{"compound": "(010)-oriented 180° domain boundary in polar orthorhombic Hf0.5Zr0.5O2, space group Pca2_1", "system": "with the tetragonal pattern reversed and the polar layers shifted by half a cell, cations ordered in planes that alternate along c, at -1% biaxial strain across the polar axis", "method": "r²SCAN", "remark": "not checked against measurements", "EDW [mJ/m²]": 355.1, "polarization jump across the domain wall, O kept within its cation tetrahedron [μC cm⁻²]": 110.7}
{"compound": "180° domain wall parallel to (10-10) in Al0.500Sc0.250Ga0.250N (wurtzite, P6_3mc)", "system": "IDB* zigzag inversion boundary, a single random decoration of 216 lattice sites", "method": "r2SCAN+rVV10", "remark": "not checked against measurements", "EDW [mJ/m²]": 213, "mean areal energy barrier for flat-wall motion over one step [mJ/m²]": 389}
{"compound": "180° domain wall on (10-10) in R3c LiNbO3", "system": "the X wall", "method": "LDA on r2SCAN+rVV10 geometries", "remark": "not checked against measurements; the cell's two walls differ", "EDW [mJ/m²]": 136.5, "activation energy per unit area for moving the entire domain wall one step [mJ/m²]": 20.0}
{"compound": "the 180° domain wall on (21-30) in wurtzite CdSe", "system": "an IDB* with a kink every 2½ cells, whose step moves those kinks, at +3% biaxial strain across the polar axis", "method": "LDA on r2SCAN+rVV10 geometries", "remark": "not checked against measurements", "EDW [mJ/m²]": 95.6, "activation energy per unit area for moving the entire domain wall one step [mJ/m²]": 53.0}